At the DFT-HSE06 level, a (100) film of ZrPd2Cu (about 8 Å thick ({110} on the underlying tetragonal axes), with Au for the outermost Cu) shows a work function of 4.18 eV. At the DFT-PBEsol level, Ga substituting for Zn in Ni9ZnSb2 (P4/mmm) (1 in 4) shows a density of states within about 0.4 eV of the Fermi level of 0.802 states/eV per atom, a net spin moment of the cell of 0.000 μB and a largest spin moment on one atom of 0.000 μB.